clean RuAl(110), surface Al atom (bonded to 6 Ru and Al, and to O of the adsorbate; 0.1 Å above the adsorbate-free surface's top heavy atom) beside intact adsorbed Ti(OMe)4, 1.00 nm⁻² coverage by r2SCAN on r2SCAN+rVV10 geometries => ground-state partial charge on Al from Bader analysis 2.00 e, Bader charge on Al in the core-hole state, including the charge of the hole 0.79 e
α-Al2O3, Cl on the O site adjacent to H in an interstitial position, charge 0, atom: Al with 1 H at 1.54 Å, 4 O at 1.79 to 2.30 Å and 1 Cl at 2.38 Å, 1.5 Å from the defect by r2SCAN => ground-state q_Bader(Al) 2.47 e, change in Al Bader charge relative to the perfect crystal -0.04 e
wurtzite AlN (P63mc), Ga on Al's site next to a vacancy of N, charge +1 by r2SCAN (remark: the vacancy's electrons may be shared out unevenly) => Bader effective charge of an individual Al atom at a distance of 3.3 Å from the defect center 2.42 e, average partial charge from Bader analysis of 2 nitrogen atoms 3.6 Å away from the defect center -2.42 e, average partial charge from Bader analysis of 2 nitrogen atoms 3.9 Å away from the defect center -2.41 e
clean NiAl(110), surface Al atom (bonded to 6 Ni and 2 Al, and to Cl of the adsorbate; 0.2 Å above the adsorbate-free surface's top heavy atom; one of 2 alike) beside intact adsorbed AlCl3, 1.08 nm⁻² coverage by r2SCAN on r2SCAN+rVV10 geometries => ground-state partial charge on Al from Bader analysis 1.71 e, Bader charge on Al in the core-hole state, including the charge of the hole 0.25 e